Crystal, Symmetry, System, Method, Result
Mn₃Ba₄O₁₀, No. 64, -, HSE06 hybrid DFT, computed smallest direct gap 3.78 eV; mass per unit volume 6.13 g/cm3; energy relative to the most stable decomposition products -8 meV per atom
Ga₂La₄O₉ cuspidine(011) surface, -, -, r2SCAN meta-GGA, ionization potential 4.9 eV
ReHfSi(101̄0) surface, No. 189, sites: 1, "RPA, on RPBE's structures", E_ads(H) from the RPA -1.06 eV
MoSr₁₆Si₇O₃₂, No. 1, -, GGA-PBEsol, net magnetic moment μ 0.0 μ_B/atom